Calculated properties

At the DD-r2SCANH level, a neutral niobium-on-bromine antisite (site 1 of 3) in Cs5Nb2S4Br9 (space group Immm, orthorhombic) (40-site supercell) shows a calculated widest gap near the Fermi level of 2.289 eV, a calculated gap between filled and empty levels of 2.289 eV, a net spin moment of the cell of 6 μB and a largest spin moment on one atom of 4.630 μB.
At the vdW-DF2 level, Zn2Cd2SSeTe2 (space group P-4, tetragonal) (remark: doubtful: it includes the strain energy of another functional's geometry) shows a formation energy of -0.55 eV/atom.
According to mBEEF, the (100) surface of ScRhPtSn (space group I-4m2, tetragonal) (8.4 Å slab) has a work function of 4.14 eV.
At the optB88-vdW level, a neutral lead-on-thallium antisite in Tl2PbHfSe4 (space group C2/c, monoclinic) (32-site supercell) (remark: doubtful: the moment doesn't fit the electron count, so bands are partly filled on this k-mesh) shows a net spin moment of the cell of 0.653 μB and a largest spin moment on one atom of 0.258 μB.
According to r2SCAN, the (010) surface of MgY3Pd2CuAl2 (space group Amm2, orthorhombic) (18.5 Å slab) has a work function of 2.92 eV.
At the r2SCAN level, W2Nb2VCr3C6 (space group Pm) shows a mean distance from V to its 3 nearest neighbours of 2.058 Å and a mean distance from Cr to its 3 nearest neighbours of 1.972 Å.
At the BEEF-vdW level, the (110) surface of BaGa2Si2 (space group Cmcm, orthorhombic) (11.9 Å slab) (remark: doubtful: it includes the strain energy of another functional's geometry) shows a surface energy of 0.82 J/m2.
According to r2SCAN, the (10-10) surface of Fe3Sn (space group P6_3/mmc, hexagonal) (13.9 Å slab) has a work function of 4.55 eV.
At the r2SCAN level, the (100) surface of Pt3Au2Cu4 (space group C2/m, monoclinic) (8.0 Å slab) shows a mean distance to the nearest neighbour of 2.597 Å, a distance between the film's outermost nuclei of 6.624 Å and a shortest distance between two atoms of 2.573 Å.
According to rSCAN, Al substituting for Si in Sr2AgGeSi2 (space group Fmmm) (1 in 8) (remark: doubtful: it includes the strain energy of another functional's geometry) has a substitution energy of 0.38 eV.
According to HSE06, a neutral silver-site vacancy (next to 9 Ag, 2 Ca and 1 Zn) in CaAg11Zn (space group P-1, triclinic) (26-atom simulation cell, with respect to the elemental phases) (remark: doubtful: it includes the strain energy of another functional's geometry) has a formation energy of 0.76 eV.
At the HISS level, the (110) surface of TiPd (space group P4/mmm) (3.9 Å film) shows a work function of 3.93 eV.